DFT results

formula  space group  system  theory  remark  result
tetragonal perovskite TiBaO3  -  Rb_{Ba} defect, 1 out of 8  r2SCAN  doubtful: two programs disagree under PBEsol  substitution energy 5.0 eV
Rh2B  Pnma, orthorhombic  (010) face, 7.5-Å-thick slab  HISS+SOC  doubtful: it includes the strain energy of another functional's geometry  surface energy 2.0 J/m2
AlFe6Ge  P4/mmm, tetragonal  Zn_{Ge} defect, 1 out of 4  r2SCAN  -  substitution energy 0.2 eV
AlGa3P4  I2_12_12_1, orthorhombic  In_{Al} defect, 1 out of 4  r2SCAN  -  substitution energy 0.9 eV
HoNa3Cl6  P2_1/c, monoclinic  (010) face, 7.2-Å-thick slab  PBEsol  -  largest spin moment on one atom 3.839 μB
A15 Nb3Ge  Pm-3n, cubic  Sn_{Nb} defect, 1 out of 24  LDA  -  density of states within about 0.4 eV of the Fermi level 0.872 states/eV per atom
SnVS2Se2  P-3m1, trigonal  In_{Sn} defect, 1 out of 4  HSE06+D3(BJ)  doubtful: the cell isn't fully relaxed  density of states within about 0.4 eV of the Fermi level 0.175 states/eV per atom; spin polarisation near the Fermi level 15.73 %; net spin moment of the cell 3.699 μB; largest spin moment on one atom 1.404 μB
Sn2Cd3MgO8  Pm, monoclinic  -  SevenNet-l3i5 (machine-learned potential)  -  transverse speed of sound in a polycrystal 2.571 km/s; elastic Debye temperature 368.3 K
Al4AsSb3  P3m1, trigonal  -  LAK  doubtful: it includes the strain energy of another functional's geometry  energy of formation -0.3 eV/atom
NiCo2Ir  P-6m2, hexagonal  (11-20) face, 3.9-Å-thick slab  LDA  -  work function 4.7 eV
NbZrHf2N4  I-4m2, tetragonal  neutral N_{i} defect, 32-site supercell, all Δμ = 0 relative to the elemental phases  SOGGA  doubtful: it includes the strain energy of another functional's geometry  defect formation energy 2.6 eV
Al2AuZr2  P4/mbm, tetragonal  Pd_{Au} defect, 1 out of 8  PBEsol  -  substitution energy -0.2 eV
1T-PdTe2  -  Re_{Pd} defect, 1 out of 9  TM  -  density of states within about 0.4 eV of the Fermi level 0.473 states/eV per atom
Ag2Au9Mn  P4/mmm, tetragonal  neutral H_{i} defect, supercell size: 24 atoms  vdW-DF-C09  not the ground state  density of states within about 0.4 eV of the Fermi level 0.331 states/eV per atom; spin polarisation near the Fermi level -20.98 %; net spin moment of the cell 8.759 μB; largest spin moment on one atom 4.166 μB
InAuNi2  P4/mmm, tetragonal  Cu_{Au} defect, 1 out of 8  HSE06  -  substitution energy 0.2 eV
PtK2C6N6  P-31m, trigonal  Ge_{C} defect, 1 out of 18  HISS  -  theoretical widest gap near the Fermi level 4.688 eV; theoretical gap between filled and empty levels 4.688 eV